{"formula": "c-elemental silicon", "case": "B–vacancy pair (B_Si–V_Si), charge -1, spin 1, about C3v symmetry, nucleus: Si with 4 Si at 2.36 to 2.37 Å, 3.99 Å from the atom with the most spin, mean of 6 alike", "xc": "DFT-HSE06", "remark": "the isotropic part lacks core polarization", "²⁹Si Fermi contact term [MHz]": -13.3, "anisotropic ²⁹Si hyperfine constant b (A∥ = a + 2b) [MHz]": -2.00}